First-principles data

| crystal | case | functional | remark | isotropic ¹¹B hyperfine coupling constant [MHz] | axial part b of the boron-11 hyperfine tensor (where A∥ = a + 2b) [MHz] |
|---|---|---|---|---|---|
| h-boron nitride | boron–boron defect pair (B_N–B_N), at the measured lattice, charge +1, spin 1/2, about Cs symmetry, nucleus: B with 2 N at 1.41 to 1.42 Å and 1 B at 1.62 Å, 1.62 Å from the atom with the most spin, mean of 2 alike | r²SCAN on HSE06 geometries | in a test radical the isotropic part was over 25% off the all-electron value | -12.3 | -0.95 |